First-principles data

gaseous PtF5 (name: platinum pentafluoride) was studied in CCSD(T)//ωB97X-D3(BJ) (remark: not checked against measurements; a large triples correction), where its vertical IE equals 13.25 eV.